First-principles data

| Crystal | Space group | Case | Functional | Remark | Result |
|---|---|---|---|---|---|
| TiSi3C4 | P3m1 | (11-20) surface, 6.3 Å film | GGA-PBE | - | ionization potential (IP) 4.88 eV |
| GeS2 | - | germanium-site indium in a sheet, 25% In doping | LAK | - | E_vac − EF 6.53 eV |
| InFe3O6 | R3 | indium-site magnesium, 1 of 4 replaced | GGA-PBEsol | - | lattice constant a 5.080 angstrom; cell length c 13.74 angstrom; mean distance between the dopant and its 6 nearest neighbours 2.115 angstrom; relative change in volume per atom -1.894 % |
| PtNi2(010) slab | P2_1/m | 4.0 Å thick film | GGA-PBEsol | - | E_vac − EF 4.53 eV |
| SiS2 | P2_1/c | 2D sheet, 2-layer | PBE+D3 | - | cleavage energy 0.30 J/m2 |
| ordered Hf0.5Zr0.5O2 | I-4m2 | - | HSE06@PBE | - | theoretical smallest valence-to-conduction band gap at the same k-point 6.287 eV |
| FePt4Ni3 | P-4m2 | - | GGA-PBE | - | lattice constant a 3.789 angstrom; cell length c 7.557 angstrom; volumetric mass density 15.49 g/cm3; average distance from each atom to its closest neighbor 2.603 angstrom; average nearest-neighbor distance around Ni (CN = 12) 2.656 angstrom |
| Mn3Fe4(0001) slab | R-3m | 5.6 Å thick film | r²SCAN | - | total magnetic moment per atom 3.12 μB per atom |
| ordered Zr0.5Ti0.5GeSi(110) slab | F222 | 4.3 Å thick film | GGA-PBEsol | - | density of states N(E) averaged over approximately EF ± 0.2 eV 0.524 states/eV per atom |
| RbLaCl4(11-20) slab | R-3m | 10.2 Å thick film | PBE+D3(BJ) | - | ionization potential (IP) 6.58 eV |
| MgSn2GeO4 | Pm | sheet, 1 layer | r2SCAN+rVV10 | - | hole conductivity effective mass (directional harmonic mean) 4.571 m0 |
| AsP(11-20) slab | R3m | 5.4 Å thick film | PBE+D3(BJ) | - | ionization potential (IP) 4.91 eV |
| Li3SbTe4 | P-43m | neutral tellurium antisite on the antimony site, 32 atoms per supercell | PBE0@PBE | doubtful | theoretical largest gap near EF 1.194 eV |
| ordered MoTe1.5S0.5 | Cm | 2D sheet, 2-layer | rVV10 | doubtful | ionization potential (IP) 4.45 eV |
| NbReSi | P31m | silicon-site aluminum (6-fold site), 1 of 9 replaced | GGA-PBEsol | - | density of states N(E) averaged over approximately EF ± 0.4 eV 0.539 states/eV per atom |
| Ga3Al4P7 | R3m | gallium-site lead (site 3 of 3), 1 of 9 replaced | HSE | - | theoretical largest gap near EF 1.135 eV; theoretical ε(lowest unoccupied) − ε(highest occupied) 0.109 eV; maximum site-projected spin moment 0.106 Bohr magnetons |
| ordered Cd0.25Hg0.75Te | P-43m | - | GGA-PBEsol | - | average volume per atom 34.7 Å^3/atom |
| Y2VPO8 | I-4m2 | - | LDA | - | average volume per atom 12.2 Å^3/atom |
| Au5Sn | R32 | neutral Sn-on-Au antisite (next to 9 Au and 3 Sn), 24-atom cell, Au-rich | GGA-PBEsol | doubtful | formation energy E_f 0.76 eV |
| HfMoN2(11-20) slab | P-6m2 | 7.2 Å thick film | SevenNet-0 (machine-learned potential) | - | surface energy per unit area 0.53 J/m2 |
| BaCd2Sb2(10-11) slab | P-3m1 | 7.3 Å thick film | LDA | doubtful: it includes the strain energy of another functional's geometry | surface energy per unit area 0.43 J/m2 |
| ordered MoS0.25Se1.75 | P3m1 | - | PBE+D3(BJ) | - | lattice constant a 3.259 angstrom; cell length c 25.26 angstrom |
| Si3GeSn2(100) slab | Imm2 | H-terminated 4.1 Å slab | HSE | - | theoretical Eg 2.18 eV |
| Sc2FeCoO6 | R3 | - | GGA-PBEsol | doubtful | cell length c 13.57 angstrom |